DFT results

formula	space group	system	theory	remark	result
diamond cubic Si	Fd-3m	Ge on Si's site next to P on Si's site	hybrid DFT (HSE06)	-	spin magnetic moment in the +1 charge state 0 μ_B
triclinic Ca2O10Si2TiZr	P-1, No. 2	substitutional Nb impurity at the Ti site (Nb_Ti)	r2SCAN with HSE06 band edges	-	full width at half maximum of the emission band at 300 K for hole capture at charge 0 0.72 eV
rock-salt IRb	-	Schottky pair	DFT (r2SCAN)	-	formation energy for non-interacting defects with full formal charges 2.01 eV
tetragonal O4SiZr	I41/amd, No. 141	Al-Al pair (Al_Si–Al_Si)	PBE0	Al_Si–Al_Si(+2) can rearrange into a lower defect; the host may rearrange around Al_Si–Al_Si(+2)	binding energy for Al_Si• + Al_Si• ⇌ (Al_Si–Al_Si)•• (positive if bound) 0.92 eV